Calculated properties

- reconstructed amorphous InGaZnO<sub>4</sub> with OH, plus 0.9 HF per nm², recoil ejection of GaF from the surface, single trajectory, 13.96 eV kick to the whole GaF group along the outward normal (4 Ga-O surface bonds, Ga 1.70 Å below the topmost atom), 1.16 nm² cell at 0 K, fragment taken as the kicked atoms with the ligands they carried, less any lost on the way: r²SCAN molecular dynamics (remark: a learned potential made the glass) restoring force acting on the outgoing fragment, t = 95.8 fs 2.71 eV/Å, restoring force acting on the outgoing fragment, t = 122.51 fs -0.10 eV/Å, restoring force acting on the outgoing fragment, t = 148.01 fs -1.07 eV/Å, restoring force acting on the outgoing fragment, t = 170.51 fs 1.20 eV/Å, restoring force acting on the outgoing fragment, t = 196.01 fs -0.53 eV/Å
- initially bare Si(100), with buckled dimers (p(2×2)), then modified (added Cl: 13.5 per nm²), recoil ejection of SiCl3 from the surface, kick along the outward normal to the group SiCl3 as a whole, which has 1 Si-Si bond to the surface and whose Si lies 1.88 Å below the highest atom, 1.18 nm² cell at 0 K, one trajectory after a recoil of 3.445 eV, the departing fragment being the kicked atoms with any ligands that hung on them, less any that have broken away: r²SCAN molecular dynamics (remark: may be off, as the trajectory didn't conserve energy well) restoring force acting on the outgoing fragment, t = 23.68 fs 1.57 eV/Å, restoring force acting on the outgoing fragment, t = 51.5 fs 1.69 eV/Å, restoring force acting on the outgoing fragment, t = 83.3 fs 1.78 eV/Å, restoring force acting on the outgoing fragment, t = 131 fs 1.79 eV/Å, restoring force acting on the outgoing fragment, t = 270.11 fs -0.09 eV/Å, restoring force acting on the outgoing fragment, t = 373.45 fs -0.32 eV/Å
- initially bare Al(110), then modified (added Br: 4.4 per nm²), recoil ejection of Br from the surface, kick along the outward normal to the Br atom, which has 1 Br-Al bond to the surface and is outermost, 0.90 nm² cell at 0 K, one trajectory after a recoil of 3.873 eV, the departing fragment being the kicked atoms with any ligands that hung on them, less any that have broken away: r²SCAN molecular dynamics restoring force acting on the outgoing fragment, t = 17.29 fs 1.78 eV/Å, restoring force acting on the outgoing fragment, t = 38.02 fs 1.76 eV/Å, restoring force acting on the outgoing fragment, t = 61.34 fs 1.77 eV/Å, restoring force acting on the outgoing fragment, t = 95.81 fs 2.00 eV/Å, restoring force acting on the outgoing fragment, t = 149.57 fs -1.87 eV/Å, restoring force acting on the outgoing fragment, t = 180.74 fs 1.99 eV/Å
- clean Mo(110) surface after addition of 1.2 H/nm², recoil ejection of MoH from the surface, outward-normal kick to the whole MoH group incl. shared ligands, 10 Mo-Mo and 2 H-Mo bonds to the surface, Mo 1.11 Å below the highest atom, 0.84 nm² cell, 0 K, single trajectory at 7.852 eV recoil, departing fragment = kicked atoms plus ligands still attached, minus any that broke away: r²SCAN molecular dynamics restoring force acting on the outgoing fragment, t = 143.29 fs 0.80 eV/Å, restoring force acting on the outgoing fragment, t = 186.95 fs 0.00 eV/Å, restoring force acting on the outgoing fragment, t = 236.82 fs 0.23 eV/Å
- hydroxylated monoclinic HfO2(001), with 7.6 bridging OH per nm², then modified (OH replaced by Br: 5.7 per nm²), recoil ejection of HfBr from the surface, kick along the outward normal to the group HfBr as a whole with ligands that it shared with its neighbours, which has 4 Hf-O, 1 Hf-Br and 1 Br-Hf bonds to the surface and whose Hf lies 2.67 Å below the highest atom, 1.06 nm² cell at 0 K, one trajectory after a recoil of 15.82 eV, the departing fragment being the kicked atoms with any ligands that hung on them, less any that have broken away: r²SCAN molecular dynamics (remark: may be off, as the trajectory didn't conserve energy well) restoring force acting on the outgoing fragment, t = 16.3 fs 5.75 eV/Å, restoring force acting on the outgoing fragment, t = 31.3 fs 6.20 eV/Å, restoring force acting on the outgoing fragment, t = 50.8 fs 4.99 eV/Å, restoring force acting on the outgoing fragment, t = 71.8 fs 4.19 eV/Å, restoring force acting on the outgoing fragment, t = 98.8 fs 2.91 eV/Å, restoring force acting on the outgoing fragment, t = 128.8 fs 2.51 eV/Å
- initially bare TiN(100), with N replaced by 3 Cl at 5.6 per nm², recoil ejection of TiCl3 from the surface, single trajectory, 0.7788 eV kick to the whole TiCl<sub>3</sub> group along the outward normal (2 Ti-Cl surface bonds, Ti 1.39 Å below the topmost atom), 0.71 nm² cell at 0 K, fragment taken as the kicked atoms with the ligands they carried, less any lost on the way: r²SCAN molecular dynamics (remark: may be off, as the trajectory didn't conserve energy well) restoring force acting on the outgoing fragment, t = 66.94 fs 0.86 eV/Å, restoring force acting on the outgoing fragment, t = 210.09 fs 0.13 eV/Å, restoring force acting on the outgoing fragment, t = 381.32 fs -0.46 eV/Å, restoring force acting on the outgoing fragment, t = 541.31 fs 0.29 eV/Å
- (-111) facet of monoclinic ZrO<sub>2</sub>, bare before replacement of O by 2 F at 6.8 nm⁻², recoil ejection of ZrF from the surface, ZrF (bridging ligands included) given a 14.21 eV kick normal to and out of the surface, 4 Zr-O, 3 Zr-F and 1 F-Zr bonds to the surface, Zr lying 2.95 Å below the top atom, 1.33 nm² lateral cell, 0 K, one MD run, desorbing fragment = kicked atoms with retained ligands, minus any that broke loose: r²SCAN molecular dynamics (remark: may be off, as the trajectory didn't conserve energy well) restoring force acting on the outgoing fragment, t = 107.62 fs 2.72 eV/Å, restoring force acting on the outgoing fragment, t = 136.34 fs 0.72 eV/Å, restoring force acting on the outgoing fragment, t = 175.34 fs -1.38 eV/Å, restoring force acting on the outgoing fragment, t = 217.34 fs -0.71 eV/Å, restoring force acting on the outgoing fragment, t = 253.34 fs 0.35 eV/Å
- fluorinated α-Al<sub>2</sub>O<sub>3</sub>(1-102) slab, 8.2 F nm⁻² terminal and 8.2 F nm⁻² bridging, recoil ejection of AlF from the surface, 21.16 eV recoil along the outward surface normal applied to AlF as a unit, bridging ligands included, 5 Al-O and 2 F-Al surface bonds, Al 3.19 Å beneath the topmost atom, 1.22 nm² supercell, T = 0 K, single MD trajectory, fragment taken as the kicked atoms with any ligands carried along, less any that detached: r²SCAN molecular dynamics restoring force acting on the outgoing fragment, t = 59.94 fs 2.61 eV/Å, restoring force acting on the outgoing fragment, t = 72.04 fs 1.29 eV/Å, restoring force acting on the outgoing fragment, t = 87.09 fs 3.46 eV/Å, restoring force acting on the outgoing fragment, t = 105.87 fs -7.61 eV/Å, restoring force acting on the outgoing fragment, t = 122.83 fs -2.89 eV/Å, restoring force acting on the outgoing fragment, t = 140.15 fs 5.67 eV/Å
- clean W(110) surface after addition of 10.6 H/nm², recoil ejection of WH from the surface, outward normal recoil on the WH moiety as a whole, bridging ligands shared with neighbours included, surface coordination 10 W-W/2 W-H/2 H-W, W 1.06 Å down from the highest atom, 0.85 nm² surface cell, 0 K, 11.46 eV, one trajectory, ejecta defined as the kicked atoms with ligands still bound, less any that have separated: r²SCAN molecular dynamics restoring force acting on the outgoing fragment, t = 16.19 fs 4.07 eV/Å, restoring force acting on the outgoing fragment, t = 31.59 fs 4.00 eV/Å, restoring force acting on the outgoing fragment, t = 50.38 fs 3.94 eV/Å, restoring force acting on the outgoing fragment, t = 70.54 fs 3.93 eV/Å, restoring force acting on the outgoing fragment, t = 96.57 fs 2.42 eV/Å, restoring force acting on the outgoing fragment, t = 129.9 fs 1.47 eV/Å